Simulation summary

## reaction Ru(EtCp)(dmpd)* → Ru(dmpd)* + (EtCp)* on Ru(0001) precovered with 0.6 (EtCp) per nm², 1.59 nm² cell, dmpd: 2,4-dimethylpentadienyl
harmonic transition-state theory on RPBE//rev-vdW-DF2 results
remark: any barrier to entering the layer is left out; DFT didn't follow the whole path; the saddle is mainly another motion than the bond's breaking; may be too fast, as any rise to the separated fragments isn't counted
log10 of the reactive uptake coefficient at 300 °C, excluding site blocking by the layer: -23.8

## reaction Rh(C2H4)2(Cp)* → Rh(cyclo[CCHCHCHCH])(C2H4)2* + H* on Rh(111) precovered with 12.7 H per nm², lateral cell area: 1.57 nm²
harmonic transition-state theory on optB88-vdW//rev-vdW-DF2 results
remark: the same calculation in rev-vdW-DF2 missed its lab check on clean surfaces' barriers; any barrier to entering the layer is left out; may be too fast, as any rise to the separated fragments isn't counted
log10 of the reactive uptake coefficient at 300 °C, excluding site blocking by the layer: 0.0

## reaction Ir(EtCp)(chd)* → Ir(EtCp)* + chd* on Ir(211) precovered with 1.6 (EtCp) per nm², 1.82 nm² cell, chd: 1,3-cyclohexadiene
harmonic transition-state theory on RPBE//rev-vdW-DF2 results
remark: may be too fast, as any rise to the separated fragments isn't counted
log10 of the reactive uptake coefficient at 300 °C, excluding site blocking by the layer: -21.5

## the reaction MoO2Cl2* → MoO2Cl* + Cl* on Mo(110) precovered with 6.2 O per nm², 1.12 nm² cell
harmonic transition-state theory on r2SCAN+rVV10//rev-vdW-DF2 results
remark: the same calculation in rev-vdW-DF2 missed its lab check on clean surfaces' barriers; the layer rearranges into a higher form than its reference, and a lower one may exist; no saddle, and the path may rise further; may be too fast, as any rise to the separated fragments isn't counted
log10 of the reactive uptake coefficient at 300 °C, excluding site blocking by the layer: 0.0